DFT results

Calculations on WTaS₂Se₂ [P-6m2] ((0001) plane strained biaxially by +3%) with r2SCAN+rVV10 yield a density of states within about 0.2 eV of the Fermi level of 0.431 states/eV per atom.

Calculations on Ta4VN5 [P-6m2] (+1.6% biaxial strain in the (0001) plane) with DFT-PBEsol yield a density of states within about 0.2 eV of the Fermi level of 0.083 states/eV per atom, an energy relative to the unstrained cell of 12.61 meV/atom and a mean in-plane stress, positive in tension of 12.16 GPa.

With PBE+D3, we obtain for GaLaAs [I-4m2] ((100) plane strained biaxially by -3%) a density of states within about 0.2 eV of the Fermi level of 0.339 states/eV per atom.

With DFT-PBE, we obtain for Ga₂NiLi [Fm-3m] (in the unit cell of LiPtGa₂) a density of states within about 0.2 eV of the Fermi level of 0.326 states/eV per atom, a mean Fermi velocity of 8.143 10⁵ m/s and a largest spin moment on one atom of 0.000 μB.

With DFT-PBEsol, we obtain for AlCuNi [Pmmm] a density of states within about 0.2 eV of the Fermi level of 0.639 states/eV per atom.

Calculations on Zr₃C₂ [P6₃/mmc] with DFT (LDA) yield a density of states within about 0.2 eV of the Fermi level of 0.266 states/eV per atom.

Calculations on MoNbS₂Se₂ [P3m1] (ε_biax = +1.6% in the (0001) plane, all other strains zero) with GFN1-xTB (tight binding) yield a density of states within about 0.2 eV of the Fermi level of 0.799 states/eV per atom, an energy relative to the unstrained cell of 4.385 meV/atom and a mean in-plane stress, positive in tension of 2.290 GPa.

Calculations on an isolated sheet of TiMoZr₂Se₈ with DFT-PBE (remark: doubtful) yield a density of states within about 0.2 eV of the Fermi level of 0.480 states/eV per atom.

With DFT-PBEsol, we obtain for Zr5C2N3 [C2/m] (on the lattice of Ti5C2N3) a density of states within about 0.2 eV of the Fermi level of 0.221 states/eV per atom.

Calculations on HgAuH₃ [Pm-3m] with DFT-PBEsol yield a density of states within about 0.2 eV of the Fermi level of 0.389 states/eV per atom, an elastic constant C11 of 101.9 GPa, an elastic constant C12 of 87.31 GPa and an elastic constant C44 of -26.80 GPa.

Calculations on an isolated sheet of TaHfSe₄ (in-plane uniaxial ε = -1%, ⊥ shortest lattice translation) with DFT-PBE yield a density of states within about 0.2 eV of the Fermi level of 0.368 states/eV per atom, an energy relative to the unstrained cell of 0.896 meV/atom and a uniaxial stress, positive in tension of -0.745 N/m.

Calculations on fluorite-type Al₂Au (ε_[111] = +1%, uniaxial) with LAK yield a density of states within about 0.2 eV of the Fermi level of 0.294 states/eV per atom, a mean Fermi velocity of 11.26 10⁵ m/s, an energy relative to the unstrained cell of 0.847 meV/atom and a uniaxial stress, positive in tension of 1.494 GPa.